DFT results

| crystal | space group | case | functional | DOS within ~0.2 eV of EF [states/eV per atom] |
|---|---|---|---|---|
| (0 0 1)-oriented HfN2Zr surface | #141 | film thickness 6.8 Å | GGA-PBEsol | 0.360 |